compound  case  theory  remark  result
low-density amorphous InGaZnO4 (5.24 g/cm³)  In atom (bonded to 5 O at 2.08 to 2.25 Å), defect-free, quenched sample 7  LAK on r2SCAN geometries  such values missed their lab check, which had only other elements; a learned potential made the glass  quadrupole coupling C_Q of ¹¹⁵In 217 MHz
bare α-quartz SiO2(0001), closed by siloxane bridges  recoil ejection of O from the surface, kick 50° from the outward normal at a random open azimuth to the O atom, which has 2 O-Si bonds to the surface and is outermost, 1.44 nm² cell at 0 K, one trajectory after a recoil of 12.07 eV  r2SCAN molecular dynamics  -  force pulling the O back (at 6.94 fs) 5.15 eV/Å; force pulling the O back (at 17.83 fs) 3.18 eV/Å; force pulling the O back (at 35.72 fs) 0.20 eV/Å; force pulling the O back (at 53.55 fs) 0.08 eV/Å; force pulling the O back (at 71.55 fs) 0.06 eV/Å